Computed values

Q: What does LAK on r2SCAN geometries give for a Zn atom (bonded to 5 O; 3.92 Å from the defect) at an O vacancy holding one H (charge -1; as H on metal; the missing O was bonded to 1 In, 2 Ga and 1 Zn; nearest metals Ga at 1.7 Å, Zn at 2.1 Å, In at 2.3 Å, Ga at 2.6 Å and Ga at 3.4 Å) in a-InGaZnO (In:Ga:Zn = 1:4:1) (remark: such values missed their lab check; a learned potential made the glass; metals trap two of the electrons, and in HSE06 such forms are almost never as stable as charge +1; includes a lasting rearrangement of the glass)?
A: The ⁶⁷Zn NMR quadrupolar coupling parameter C_Q is 22.4 MHz.

Q: What does HSE06 (relaxed in HSE06) + transition-state theory with r2SCAN prefactors give for F on O's site in amorphous In-Ga oxide (In:Ga = 1:1) (mean over sites) (remark: a learned potential made the glass; not checked against measurements; a lower hop is often missed; one hop doesn't show how mobile it is)?
A: The log10 of the lowest-barrier hop rate per second, charge +1, F moving to another site, at 100 °C is -3.7, the log10 of the lowest-barrier hop rate per second, charge +1, F moving to another site, at 250 °C is 1.0 and the log10 of the lowest-barrier hop rate per second, charge +1, F moving to another site, at 400 °C is 3.6.

Task: estimate the DFT-r2SCAN result for a Zn atom (bonded to 4 O; 3.79 Å from the defect) at an O vacancy (charge +2; the missing O was bonded to 1 In, 1 Ga and 2 Zn; nearest metals Ga at 2.0 Å, Zn at 2.1 Å, Zn at 2.5 Å, In at 2.7 Å and Ga at 3.5 Å) in a-InGaZnO (In:Ga:Zn = 1:3:2) (remark: such values missed their lab check; a learned potential made the glass; includes a lasting rearrangement of the glass).
Answer: ⁶⁷Zn NMR quadrupolar coupling parameter C_Q 20.3 MHz and EFG asymmetry parameter η 0.43

Task: estimate the DFT-r2SCAN result for an O atom (bonded to 2 In and 1 Zn; 3.82 Å from the defect) at an O vacancy (charge 0; the missing O was bonded to 3 In and 1 Zn; nearest metals In at 2.0 Å, In at 2.1 Å, Zn at 2.5 Å, In at 2.7 Å and Zn at 2.9 Å) in a-InGaZnO (In:Ga:Zn = 3:1:1) (remark: such values missed their lab check; a learned potential made the glass; it may ionize in a larger cell).
Answer: C_Q(¹⁷O) 6.02 MHz and EFG asymmetry parameter η 0.14

Q: What does DFT-r2SCAN give for an O atom (bonded to 1 In, 1 Ga and 1 Zn; to 2 In, 1 Ga and 1 Zn without the defect; 3.03 Å from the defect) at interstitial H (charge +1; as a hydroxyl; nearest metals Ga at 2.4 Å, In at 2.6 Å, Zn at 2.9 Å, In at 3.1 Å and In at 3.2 Å) in a-InGaZnO (In:Ga:Zn = 5:1:6) (remark: not checked against measurements; a learned potential made the glass; without the cell's charged background, about 0.2 eV higher per unit of positive charge; with the core hole its sign may differ)?
A: The initial-state chemical shift of the O 1s binding energy from its mean in the defect-free film is -0.23 eV and the O 1s binding energy shift without final-state effects, relative to the same atom in the absence of the defect is -0.43 eV.

Q: What does DFT-r2SCAN give for a Zn atom (bonded to 4 O; 2.05 Å from the defect) at an O vacancy (charge +2; the missing O was bonded to 1 In, 1 Ga and 1 Zn; nearest metals Ga at 1.8 Å, Zn at 2.1 Å, In at 2.4 Å, Zn at 3.3 Å and In at 3.4 Å) in a-InGaZnO (In:Ga:Zn = 5:1:3) (remark: not checked against measurements; a learned potential made the glass; without the cell's charged background, about 0.2 eV higher per unit of positive charge; with the core hole its sign may differ)?
A: The initial-state chemical shift of the Zn 1s binding energy from its mean in the defect-free film is 0.60 eV and the Zn 1s binding energy shift without final-state effects, relative to the same atom in the absence of the defect is 0.67 eV.

Task: estimate the r2SCAN on HSE06 geometries result for a Ti–F defect pair (Ti_Si–F_C) in 4H-SiC (polytype: 4H, defect charge: 0, total spin: 1/2, Si site: hexagonal, C site: quasi-cubic, approx. defect point group: Cs).
Answer: integrated spin density summed over all C sites 0.15 electrons, integrated spin density summed over all F sites 0.06 electrons, integrated spin density summed over all Si sites 0.30 electrons and integrated spin density summed over all Ti sites 0.48 electrons

Q: What does r2SCAN ΔSCF on r2SCAN+rVV10 geometries give for a surface O atom (bonded to 3 Zn, and to In of the adsorbate; 0.1 Å below the adsorbate-free surface's top heavy atom) beside the adsorbed product of the step O-H* + InEt3 → O-InEt2* + C2H6 on hydroxylated wurtzite ZnO(0001) (5.6 bridging OH/nm²) (adsorbate coverage of 0.92 per nm²) (remark: its lab check passed, but had no case like this; the slab has an unscreened polarization field; the product may have lower forms)?
A: The core-hole screening contribution to the O 1s BE shift relative to the substrate signal is -0.14 eV.

Q: What does harmonic transition-state theory on RPBE//rev-vdW-DF2 give for the aluminum–I bond-breaking step Al(CH3CH(CH2)CH3)I* → Al(CH3CH(CH2)CH3)* + I* on the Al-terminated D023 ZrAl3(110) slab?
A: The log10 k_f(200 °C) in s⁻¹ is 12.5, the log10 k_f(300 °C) in s⁻¹ is 12.5, the log10 k_f(400 °C) in s⁻¹ is 12.5 and the 300 °C reverse rate constant per site at unit coverages, log10(k/s⁻¹) is 11.2.

Q: What does DFT-r2SCAN give for an O atom (bonded to 3 Ga; 3.16 Å from the defect) at an O vacancy (charge +2; the missing O was bonded to 2 Ga and 1 Zn; nearest metals Ga at 1.6 Å, Ga at 2.4 Å, Zn at 2.8 Å, Ga at 3.4 Å and Ga at 3.6 Å) in amorphous Ga-Zn oxide (Ga:Zn = 5:1) (remark: not checked against measurements; a learned potential made the glass; without the cell's charged background, about 0.2 eV higher per unit of positive charge; with the core hole its sign may differ)?
A: The initial-state chemical shift of the O 1s binding energy from its mean in the defect-free film is -0.05 eV and the O 1s binding energy shift without final-state effects, relative to the same atom in the absence of the defect is 0.13 eV.

Task: estimate the HSE06 on r2SCAN geometries result for an O atom (bonded to 1 In and 2 Ga; to 1 In, 2 Ga and 1 Zn without the defect; 2.64 Å from the defect) at an O vacancy (charge +2; the missing O was bonded to 2 In, 1 Ga and 1 Zn; nearest metals In at 2.3 Å, In at 2.5 Å, Ga at 2.5 Å, Zn at 2.5 Å and In at 3.3 Å) in a-InGaZnO (In:Ga:Zn = 1:2:1) (remark: such values missed their lab check; a learned potential made the glass).
Answer: C_Q(¹⁷O) 4.51 MHz

Task: estimate the DFT-r2SCAN result for a Si dangling bond with three N back-bonds plus an added H atom near the interface between Si3N4 and the polar faces of GaN (a-Si3N4/GaN(000-1) N-face, interface 2, 1.0 Å into the a-Si3N4) (remark: one site in one model; a lower structure may be missing; not checked against measurements).
Answer: H removal energy referenced to the free atom at E_F = E_v + E_g of GaN (positive if bound) 3.96 eV